DFT results

| Crystal | Case | Method | Remark | Result |
|---|---|---|---|---|
| calcium–arsenic neutral-atom pair in isolation | lowest electronic state found, relative to the separated-atom limit | scalar-relativistic ωB97M-V | not checked against measurements | interaction potential at an internuclear distance of 0.2 Å 12007.0 eV; interaction potential at an internuclear distance of 0.25 Å 7318.3 eV; interaction potential at an internuclear distance of 0.3 Å 4748.0 eV; interaction potential at an internuclear distance of 0.35 Å 3260.1 eV; interaction potential at an internuclear distance of 0.4 Å 2342.7 eV; interaction potential at an internuclear distance of 0.45 Å 1693.3 eV |
| gas-phase reaction H2O + Si(OH)3(Si(OH)3) → SiH(OH)3 + Si(OH)4 | second reactant: a molecular model of an oxygen vacancy, which is an Si-Si bond; surface modeled: silica | ωB97X-D3(BJ) | - | distance between the H and O atoms of the reacting bond in the first reactant 0.96 Å; Mayer bond order of the first reactant's reacting hydrogen–oxygen bond 1.00; reacting Si–Si bond distance in reactant 2 2.32 Å; Mayer bond order of the reacting Si–Si bond in the second reactant 0.88; Hirshfeld atomic charge of Si at the reaction center in reactant 2 0.42 e |
| O interstitial in amorphous In-Ga-Zn-O (In:Ga:Zn = 2:1:1) | EF = E_CBM, μ_O = ½E(O2), peroxide site, bond lengths at q = 0: O(1)–Ga 2.09 Å, O(1)–In 2.29 Å, O(2)–In 2.18 and 2.19 Å | HISS | a learned potential made the glass; not checked against measurements, and a related check on crystals missed; a single hole may be bound too weakly; one site in one model | formation energy at charge -1 -0.07 eV |
| a-InGaO (In:Ga = 1:1) | O atom (neighbours Ga at 1.84 Å (which has 4 O), In at 2.05 Å (3 O), In at 2.19 Å (5 O); 1.9 Å from the defect) at an O vacancy holding one H (charge 0; as H on metal; the missing O was bonded to 3 In and 1 Ga; nearest metals In at 1.6 Å, Ga at 2.2 Å, In at 2.3 Å, In at 3.3 Å and Ga at 3.6 Å) | DFT-r2SCAN | not checked against measurements; a learned potential made the glass; this form is never the stable one in HSE06 | ¹⁷O isotropic hfcc -36.5 MHz; ¹⁷O hyperfine coupling Axx (smallest-magnitude principal value) -22.0 MHz; intermediate-magnitude principal value of the ¹⁷O hyperfine tensor -22.2 MHz; ¹⁷O HFC tensor principal value of greatest magnitude -65.3 MHz |
| AlN(0001) with θ(NH2) = 0.75 and θ(NH3) = 0.25 per top-layer Al atom | reaction N-H* + Mo(cht)(CO)3 → N-Mo(CO)3(cht·H)* (Mo(cht)(CO)3 = tricarbonyl(cycloheptatriene)molybdenum), simulation cell cross-section 1.00 nm² | r2SCAN+rVV10 | the polar slab has an unscreened field | dTS(H–C) of the bond formed in the reaction 1.21 Å; dTS(Mo–N) of the bond formed in the reaction 4.17 Å; dTS(N–H) of the bond cleaved in the reaction 1.63 Å; lower bound on ν_imag of the transition state 193 cm-1 |
| clean (110) surface of molybdenum | surface Mo atom (bonded to H and 10 Mo, and to Si of the adsorbate; 0.1 Å above the adsorbate-free surface's top heavy atom; one of 6 alike) beside intact adsorbed trisilylamine, at a coverage of 0.89/nm² | RPBE ΔSCF on r2SCAN+rVV10 geometries | its lab check passed, but had no case like this; partly dissociated, with a bond stretched by over 18%; at best metastable, as a reacted form is lower | Mo 3d5/2 core-level binding energy relative to EF (calibrated against one experimental peak) 227.69 eV; ΔBE(Mo 3d5/2) vs. the substrate peak -0.21 eV |
| gas-phase reaction SiH2Br2 + H2O → SiHBr2(OH) + H2 | - | r2SCAN-D4//PBE0-D3(BJ) | - | 298 K reaction enthalpy -101.0 kJ/mol |
| free-standing (001) slab of polar orthorhombic (Pca21) Hf0.5Zr0.5O2 with 6 cation layers | polar c axis, alternating Hf and Zr planes, 1×2 supercell, 1 F⁻ adsorbed on the positive surface and 1 O replaced by F on the negative surface per 53 Å² cell | PBEsol on r2SCAN+rVV10 geometries | not checked against measurements; includes the effect of the field from its faces' net charge; rough, as the bare film leaves this phase | reaction energy ΔEr of the bare film with HF, releasing H2O, per pair of charges placed on the faces (negative if exothermic) -1.050 eV |